Calculated properties

We ran transition-state theory on HSE06-D3(BJ)//r²SCAN+rVV10 on the reaction O-[C3H9Si]* + TiI4 → O-TiI3* + [C3H9Si]I at a full inhibitor layer of (dimethylamino)trimethylsilane (bound by SiMe3(NMe2) + H* → SiC3H9* + C2H7N; 2.8 per nm²), less one molecule per cell, on a-SiO2 slab with 4.1 surface OH per nm² (1.45 nm² slab cell, gas phase at 10 Pa) (remark: not checked against measurements; one patch of a glass that a learned potential made; the slab has a lower form; with estimated vibrations) and found that its log10 of the net rate per site in s⁻¹, ignoring competing reactions (250 °C) is -13.4, its log10 of the net rate per site in s⁻¹, ignoring competing reactions (400 °C) is -10.6 and its log10 of the net rate per site in s⁻¹, ignoring competing reactions (550 °C) is -8.8.